Simulation summary

* MoOI* → MoO* + I* on Mo(111): RPBE//rev-vdW-DF2 activation barrier from the adsorbed reactant 0.72 eV
* the reaction CO* → C* + O* on Ru(0001) precovered with 11.8 O per nm², 1.02 nm² cell: optB88-vdW//rev-vdW-DF2 (remark: the same calculation in rev-vdW-DF2 missed its lab check on clean surfaces' barriers) activation barrier from the adsorbed reactant 4.02 eV, reverse activation barrier from the separately adsorbed products 1.68 eV, energy of the transition state relative to the gas-phase reactant 2.40 eV, energy of the transition state less that on the clean surface, both relative to the gas 2.26 eV
* CHNH₂(a) → NH₂(a) + CH(a) on the (110) face of CsCl-prototype RuSi terminated by both Ru and Si: RPBE//rev-vdW-DF2 activation barrier from the adsorbed reactant 1.56 eV
* SiHCl₂(ads) → SiCl₂(ads) + H(ads) on Ni-terminated δ-Ni₂Si(100) (axes b < a < c): r²SCAN+rVV10//rev-vdW-DF2 (remark: the same calculation in rev-vdW-DF2 missed its lab check) activation barrier from the adsorbed reactant 0.30 eV
* reaction Ni(Cp)* → Ni(cyclo[CCHCHCHCH])* + H* on Al/Ni-terminated NiAl(110) precovered with 1.8 Ni(Cp) per nm², surface cell area 1.64 nm²: r²SCAN+rVV10//rev-vdW-DF2 (remark: the same calculation in rev-vdW-DF2 missed its lab check on clean surfaces' barriers) activation barrier from the adsorbed reactant 1.81 eV, reverse activation barrier from the separately adsorbed products 1.09 eV
* the reaction RuO(OH)* → RuO* + OH* on Al-terminated RuAl(100): RPBE//rev-vdW-DF2 activation barrier from the adsorbed reactant 0.66 eV
* dissociation of adsorbed Ti(NH₂)I into adsorbed Ti(NH)I and H on the N/Ti-terminated TiN(100) surface: optB88-vdW//rev-vdW-DF2 (remark: the same calculation in rev-vdW-DF2 missed its lab check; the barrier may be too low, as DFT didn't follow the whole path) activation barrier from the adsorbed reactant 0.81 eV
* Ir(CH₂CHCH₂)* → Ir(CH₂CCH₂)* + H* on Ir(211): r²SCAN+rVV10//rev-vdW-DF2 (remark: the same calculation in rev-vdW-DF2 missed its lab check) activation barrier from the adsorbed reactant 0.67 eV
* Pt(CH₃)₂(CO)* → Pt(CH₃)₂* + CO* on Si-terminated PtSi(011) (b < a < c): RPBE//rev-vdW-DF2 activation barrier from the adsorbed reactant 0.37 eV
* Ti(C₂H₅)I₃* → TiI₃* + C₂H₅* on Al-terminated γ-TiAl(110): r²SCAN+rVV10//rev-vdW-DF2 (remark: the same calculation in rev-vdW-DF2 missed its lab check; the energy of spin polarization is rev-vdW-DF2's; the slab's lower magnetic state isn't used) activation barrier from the adsorbed reactant 0.51 eV
* dissociation of adsorbed SiHI₂ into adsorbed SiHI and I on the Ni/Si-terminated NiSi(111) surface: rev-vdW-DF2 (remark: this method missed its lab check) activation barrier from the adsorbed reactant 0.09 eV
* dissociation of adsorbed CH₂CC into CHCC* and H* on Si-terminated NiSi₂(111): RPBE//rev-vdW-DF2 activation barrier from the adsorbed reactant 1.71 eV
* cleavage of one Al–I bond of Al(acac)I2* to yield Al(acac)I* and I* on the Al/Sc-terminated (111) surface of Al₃Sc, acac: acetylacetonate: RPBE//rev-vdW-DF2 activation barrier from the adsorbed reactant 0.15 eV, energy of the transition state relative to the gas-phase reactant 0.09 eV
* reaction TaNF* → TaN* + F* on N-terminated ε-TaN(10-11): RPBE//rev-vdW-DF2 activation barrier from the adsorbed reactant 1.01 eV
* dissociation of Si₂H₆* into SiH₃SiH₂* and H* on Si-terminated hexagonal MoSi₂(101̄1): optB88-vdW//rev-vdW-DF2 (remark: the same calculation in rev-vdW-DF2 missed its lab check; the saddle is mainly another motion than the bond's breaking) activation barrier from the adsorbed reactant 0.26 eV, energy of the transition state relative to the gas-phase reactant -0.20 eV
* CH₂N* → CH₂* + N* on Co(0001): rev-vdW-DF2 (remark: this method missed its lab check) activation barrier from the adsorbed reactant 1.34 eV
* the reaction MoBr2* → MoBr* + Br* on Si-terminated Mo3Si(110): optB88-vdW//rev-vdW-DF2 (remark: the same calculation in rev-vdW-DF2 missed its lab check) activation barrier from the adsorbed reactant 0.37 eV
* the reaction chain-C6* → CCCC* + C2* on Si-terminated TaSi2(10-12), chain-C6: a chain of bare carbon atoms: optB88-vdW//rev-vdW-DF2 (remark: the same calculation in rev-vdW-DF2 missed its lab check) activation barrier from the adsorbed reactant 1.38 eV
* reaction cyclo[CH(SiH2)CHCHCHCH]* → cyclo[CH(SiH)CHCHCHCH]* + H* on Si-terminated TiSi(210) (axes b < c < a): optB88-vdW//rev-vdW-DF2 (remark: the same calculation in rev-vdW-DF2 missed its lab check) activation barrier from the adsorbed reactant 0.37 eV
* the reaction Co(CH3CH(CH2)CH3)Cl* → CoCl* + CH3CH(CH2)CH3* on Al/Co-terminated CoAl(110): r²SCAN+rVV10//rev-vdW-DF2 (remark: the same calculation in rev-vdW-DF2 missed its lab check; the energy of spin polarization is rev-vdW-DF2's; the program warned about an electronic state; may be too high, as its change with spin is borrowed; the slab's lower magnetic state isn't used) activation barrier from the adsorbed reactant 0.48 eV
* dissociation of adsorbed CH₃NCH into adsorbed CH₃NC and H on the Co/Si-terminated CoSi(100) surface: optB88-vdW//rev-vdW-DF2 (remark: the same calculation in rev-vdW-DF2 missed its lab check) activation barrier from the adsorbed reactant 1.03 eV
* the reaction SiHF3* → SiF3* + H* on Rh(211): r²SCAN+rVV10//rev-vdW-DF2 (remark: the same calculation in rev-vdW-DF2 missed its lab check; the path may rise further; it probably has a faster way to split; only an estimate, as no saddle converged; the slab's lower magnetic state isn't used) activation barrier from the adsorbed reactant 0.07 eV, energy of the transition state relative to the gas-phase reactant -0.31 eV
* dissociation of adsorbed CHNH into CNH* and H* on Si-terminated Mo₅Si₃(110): RPBE//rev-vdW-DF2 (remark: the barrier may be too low, as DFT didn't follow the whole path; a much lower path may exist) activation barrier from the adsorbed reactant 1.04 eV
* BHN(C(CH₃)(NCH₃))(CH₃)* → Me-amd* + BH* on the Cu(111) surface, Me-amd: N,N'-dimethylacetamidinate: RPBE//rev-vdW-DF2 activation barrier from the adsorbed reactant 1.30 eV